* the reaction Ir(MeCp)(cod)* → Ir(cyclo[CCH2CH2CHCHCH2CH2CH])(MeCp)* + H* on Ir(100), cod: 1,5-cyclooctadiene: harmonic transition-state theory on optB88-vdW//rev-vdW-DF2 (remark: the same calculation in rev-vdW-DF2 missed its lab check on barriers) log10(kf/s⁻¹) at 200 °C 7.9, log10(kf/s⁻¹) at 300 °C 8.8, log10(kf/s⁻¹) at 400 °C 9.5, reactive sticking coefficient at 300 °C (log10) 0.0
* the aqueous cleavage of the Si-O bond of Si(C(CH3)3)(CH3)2-OSiH3 (a cluster model of a silylated oxide or low-k film) by HF with H3O⁺, 3 further explicit waters, etchant at 1 mol/L, its parts already together, direct path with no adduct: PBE0-D3(BJ)/SMD//B3LYP-D4 (remark: this method missed its lab check; the change with temperature is unreliable) common logarithm of the transition-state theory (TST) rate per bond per second with 1 molar pre-associated etchant at 80 °C -5.2
* Si(100)-(2×1) with F-saturated dimers (1 F on each dimer Si), one impact of a neutral 50 eV Ar atom, 0° incidence (along the normal), aimed 0.1 Å from the top Si atom, passing an F 1.5 Å above the top at 0.59 Å and an Si at the top at 0.10 Å, slab temperature 0 K, at the time the force on the projectile peaks: r²SCAN+rVV10 on r²SCAN geometries (remark: not checked against measurements; one trajectory, not a mean) E_pot − E_pot(slab at rest, projectile at ∞) 15.65 eV
* wurtzite Al0.67Sc0.33N with Hf on 4.17% of the cation sites and C on 4.17% of the anion sites, stress-free, one quasi-random Al30Sc16Hf2C2N46 cell, uniform polarization reversal through the layered hexagonal structure: PBEsol (remark: not checked against measurements) activation barrier for ferroelectric switching 45.4 meV per formula unit, energy of the switched state referenced to the as-built state, dopants staying on the same sites 7.3 meV per formula unit, Ps along c (ΔP/2) 98.2 μC/cm2
* near-interface interstitial H atom in the pseudomorphic Al0.5Ga0.5N-on-GaN(0001) stack, 0.1 Å into the Al0.5Ga0.5N from interface 2, the N face, (000-1), of GaN against Al0.5Ga0.5N, bonded to 1 Ga + 1 N at charge +1, bonded to 2 Al + 1 Ga at charge -1: r²SCAN (remark: one site in one model; a metastable level in HSE06; the same calculation in HSE06 missed its lab check) thermodynamic charge-state transition energy (0/-1) from the valence band top of GaN 1.27 eV
* atomic H adsorbed on Si-terminated C54-TiSi2(111) precovered with 1.7 C6H6 per nm², 1.82 nm² surface supercell: optB88-vdW//rev-vdW-DF2 (remark: the same calculation in rev-vdW-DF2 missed its lab check on clean surfaces; the clean surface's cell may differ in width) change in E_ads with respect to the pristine surface (positive = less strongly bound) 0.00 eV
* uncovered (10-10) surface of hexagonal wurtzite-type ZnO, ordered monolayer of the thiol C11H24OS (R-SH → RS* + H*, R = 11-hydroxyundecyl, H* on a surface anion), 1-molecule cell, 2.98 molecules/nm²: rev-vdW-DF2 (remark: this kind of calculation missed its lab check; such tilts were far too large) chain tilt angle from the surface normal 60 deg
* gallium dangling bond back-bonded to three nitrogen atoms near the interface of SiO2 on polar GaN faces, 0.7 Å into the GaN from interface 1, the Ga face, (0001), of GaN against SiO2, total charge 0, reaction: Ga• + H2 → Ga-H + H: r²SCAN (remark: one path at one site in one model; not checked against measurements) energy of the separated products relative to the separated reactants 1.33 eV
* amorphous indium gallium zinc oxide with an atomic ratio of In:Ga:Zn = 3:1:1, O atom (bonded to 3 In and 1 Zn; 2.70 Å from the defect) at an O vacancy holding one H (charge -1; as H on metal; the missing O was bonded to 2 In, 1 Ga and 1 Zn; nearest metals Zn at 2.0 Å, Ga at 2.1 Å, In at 2.3 Å, In at 2.5 Å and In at 3.2 Å): r²SCAN (remark: not checked against measurements; a learned potential made the glass; it may ionize in a larger cell; metals trap two of the electrons, and in HSE06 such forms are almost never as stable as charge +1; without the cell's charged background, about 0.2 eV higher per unit of positive charge; with the core hole its sign may differ) O 1s binding energy shift in the initial-state approximation, relative to the O mean in the pristine film -0.07 eV, O 1s binding energy shift in the initial-state approximation, relative to the same atom without the defect -0.13 eV
* Ge(111), with one H on each top Ge atom, etch step (*Ge)SiBr3 + HF(g) + H2O(g) → *GeH + H2O(g) + SiBr3F(g) (HF breaking the last Si-Ge back bond, with H2O as the proton's relay), 1.25 nm² cell: r²SCAN+rVV10 (remark: its k-points omit Γ, so the gap may be too wide; the saddle covers only a later part of the step) theoretical Eg of the thin slab at the TS, surface states included 1.18 eV
* a single Ru adatom on Ag(111) under 3% of biaxial tension: PBEsol (remark: the same calculation in r2SCAN+rVV10 missed its lab check on metal adatoms) adsorption energy relative to the free atom (negative = bound) -3.061 eV
* Y- and H-doped o-ZrO2 (Pca2₁), Y on 6.25% of cation sites and H on 3.12% of anion sites, σ = 0, Zr30Y2O62H2 SQS (one configuration), monodomain, direction 1 = longest axis, direction 3 = +P defined from the fluorite structure: r²SCAN (remark: not checked against measurements) stiffness tensor element c44 83 GPa, stiffness tensor element c55 77 GPa, stiffness tensor element c66 112 GPa
* carbon on the oxygen site with added hydrogen near the interface of a-HfO2 on a-InGaZn4O7, d_int = 6.2 Å (in a-InGaZn4O7, from interface #1): HSE06 (remark: one site in one model; shallow levels aren't counted; includes a wider rearrangement of the stack) stable charge q between the valence and conduction band edges of a-InGaZn4O7 7 e
* solid Hf2(C6H15NSi)2(NMe2)4 (C6H15NSi has SMILES CC(C)(C)[Si](C)(C)[N-2]), crystal of discrete molecules packed in P21/c, 2 f.u. in the primitive cell: rev-vdW-DF2 (remark: this method missed its lab check on differences between like compounds; melting and decomposition are ignored; this method overstates metal-organics' vapor pressures, on average over tenfold; this functional's sublimation energies depend on the pseudopotentials) log10(p_vap/Pa) at 25 °C -6.3, log10(p_vap/Pa) at 125 °C 0.4, log10(p_vap/Pa) at 175 °C 2.6, log10(p_vap/Pa) at 225 °C 4.3, temperature at which the vapour pressure of the solid reaches 1 Torr 437 K
* Mo [Im-3m], C-S pair (interstitial C and S on Mo's site), 108-site supercell, 2.79 Å apart, sharing no host neighbours, C beside 5 Mo: r²SCAN change in relaxation volume upon pair formation 2.2 Å3, largest displacement among the host lattice atoms 0.36 Å, C Bader charge -1.36 e, nearest C–Mo separation 1.94 Å, S Bader charge -0.98 e, nearest S–Mo separation 2.40 Å
* diffusion of the pair of substitutional Co and a vacancy on Rh sites in bulk CsCl-type RhAl: r²SCAN (remark: not checked against measurements) diffusion barrier 3.63 eV
* orthorhombic NiSi [Pnma, no. 62], I bound to the Si vacancy, 6 Ni and 3 Si around I, counting Si vacancy formation relative to pure Si, I supplied by HI with loss of H2: r²SCAN+rVV10 on rescaled r²SCAN geometries (remark: not checked against measurements) dissolution energy neglecting zero-point vibrations 4.05 eV, E_sol incl. r2SCAN ZPE 4.07 eV
* HfO2 [Pca21], Mg on Hf's site next to Si on Hf's site, charge -3, spin 1/2, about C1 symmetry, nucleus: O with 3 Hf at 2.07 to 2.14 Å, 2.72 Å from the atom with the most spin: r²SCAN on HSE06 geometries (remark: the electron may be partly the host's own) ¹⁷O nuclear quadrupole coupling e²Qq/h -1.39 MHz, ∫(ρ↑ − ρ↓) dV over the atom's Voronoi cell 0.043 electrons
* threefold-coordinated Ge atom with one dangling bond and three Ge neighbours, near the interface between HfO2 and Ge(001), 0.6 Å into the Ge from interface 1, the upper (001) face of Ge against HfO2, total charge 0, reaction: Ge-H → H in one of that atom's back bonds: RPBE (remark: one path at one site in one model; the bonds that change differ from those named; not checked against measurements) energy of the transition state relative to the neutral passivated site alone 0.26 eV, energy of the final state relative to the neutral passivated site alone 0.18 eV
* interstitial H in amorphous In-Ga-Mg oxide (In:Ga:Mg = 1:1:1), 154-atom sample no. 4: HISS (remark: a learned potential made the glass; not checked against measurements) energy below the CB edge at which the formation energies of the most stable +1 site and the most stable -1 site cross (hydride only for charge -1) -0.23 eV, +1/-1 transition level depth below the conduction band edge, from the global-minimum site of each charge state 0.00 eV
* cubic GaSb [F-43m, no. 216], PKA on the Sb sublattice, single 15.7 eV recoil event in a 144-atom cell at 0 K, 4-fold Ga coordination, launched ~3° from [110] and 33° from the vector to a bonded neighbour, initial line of flight passing 0.2 Å from the Sb atom 4.3 Å ahead: RPBE on r²SCAN geometries (remark: not checked against measurements) maximum potential energy along the trajectory relative to the perfect crystal 10.89 eV
* gaseous PtOCl2, name: dichlorooxoplatinum: binary-encounter-Bethe (BEB) theory on G0W0 levels//ωB97X-D3(BJ) (remark: not checked against measurements; a ground state's spin is unsure) electron-impact TICS at 100 eV 13.4 Å², electron-impact TICS at 200 eV 10.8 Å², electron-impact TICS at 500 eV 6.47 Å², electron-impact TICS at 1000 eV 3.95 Å²
* hydroxylated anatase TiO2(001) [4.7 terminal OH nm⁻², 4.7 OH nm⁻² → Cl], removal of one surface atom as TiCl4(g), surface unit cell of 1.28 nm²: rev-vdW-DF2//r²SCAN+rVV10 (remark: not checked against measurements; an upper bound) lowest-energy removal cost among the sites examined, any ligands taken off the surface 5.36 eV
* baddeleyite (ZrO2), defect pair of a missing oxygen atom and a scandium-on-zirconium substitution, charge 0, spin 1/2, on the O site with 3 Zr at a mean 2.09 Å, about C1 symmetry, nucleus: Zr with 7 O at 2.06 to 2.27 Å, 3.4 Å from the atom with the most spin: DD-PBE0 on HSE06 geometries (remark: hardly checked against measurements for such a metal; much of the isotropic part may be the PAW potential's error; the isotropic part is numerically unsure by about 3 MHz; the orbital term is left out, and may be large; the isotropic part lacks core polarization) ⁹¹Zr isotropic hyperfine coupling constant -8.60 MHz
* cubic ZrN [Fm-3m, no. 225], uniaxial strain ⊥ (110), zero transverse strain: PBEsol (remark: not checked against measurements; in r2SCAN an instability sets in before the peak) ideal strength with lateral strains fixed at zero (first peak in true stress) 50.7 GPa, nominal tensile strain at the stress maximum 27 %
* otherwise H-covered diamond(111), reaction H2O(g) → OH* + H* (dissociative adsorption) at two neighbouring top atoms (bare C and bare C), 0.88 nm² cell: r²SCAN+rVV10 (remark: a structure isn't fully relaxed; its electronic state is in doubt) ZPE(TS) − ZPE(separated reactants) -0.02 eV, zero-point vibrational contribution to ΔE_ads in the pre-reaction state 0.05 eV, ZPE(product) − ZPE(separated reactants) 0.20 eV
* cubic Sc2O3 [Ia-3, no. 206], defect pair of a missing scandium atom and a nitrogen-on-oxygen substitution, charge -3, C1 symmetry, local vibrational mode: the only one found about its light atoms, mainly a stretch of Sc-N: HSE06 at r²SCAN's lattice (remark: its lab check passed, but had no case like this; the defect has a further local mode, which wasn't calculated; may lie within the host's longitudinal optical band) harmonic vibrational wavenumber 726 1/cm
* reaction HfHCpN* → HfHN* + (Cp)* on Hf/N-terminated HfN(100): r²SCAN+rVV10//rev-vdW-DF2 (remark: the same calculation in rev-vdW-DF2 missed its lab check; DFT didn't follow the whole path) barrier height from the adsorbed reactant to the transition state 1.62 eV
* interstitial O in amorphous InGaZnO4 (cooled at 270 K/ps), at a site where it rests at charge 0 as a peroxide ion, with O bonded to Zn at 2.01 Å, Zn at 2.05 Å, In at 2.34 Å, and O bonded to Zn at 2.06 Å, Ga at 2.14 Å, Fermi level at the conduction band minimum, against ½O2: r²SCAN (remark: a learned potential made the glass; not checked against measurements, and a related check on crystals missed; a single hole may be bound too weakly; one site in one model; a lower form of another sort isn't counted) ΔEf (charge -1) 0.28 eV
* ZnO (P63mc) with Pb on 6.25% of the Zn sites (2.6×10²¹ cm⁻³), periodic array of neutral dopants, at the undoped r2SCAN lattice, no spin-orbit coupling: LAK on r²SCAN geometries (remark: not checked against measurements) VBM shift upon doping, with host-core alignment 0.075 eV, VBM spectral weight 77 %, Pb contribution to the valence band maximum 0.1 %
* AlN [P63mc], Ge on Al's site at the threading mixed (a+c) dislocation, Burgers vector 1/3⟨11-23⟩, line along [0001], glide plane (1-100), lowest core structure found, one defect per 10.0 Å of line: HSE06 on r²SCAN geometries (remark: not checked against measurements) equilibrium charge state q at the dislocation core for EF = E_VBM + Eg/2 1 e, lowest-formation-energy charge state in the bulk crystal, EF at midgap 1 e, ε(+1/-1) − E_VBM,bulk at the core 3.00 eV, Fermi level above the bulk VBM at which the defect in the bulk changes between charge states +1 and -1 4.76 eV
* (101) surface of α-cristobalite SiO2 with 4.9 Q³ silanols/nm², band of the O-H stretch of hydrogen-bonded OH bonded to Si (one mode per cell) at the reacting site before the step Y-O-H* + HfCl4 → Y-O-HfCl3* + HCl (earlier: YCp3 binds at O-H and loses Cp as CpH, then H2O replaces the grafted group's Cp with OH, releasing CpH (twice)), 1.6 nm² supercell: rev-vdW-DF2 (remark: one OH had gained or lost an atom beforehand, which the equation doesn't show) average interatomic distance in the bonds that stretch 0.982 Å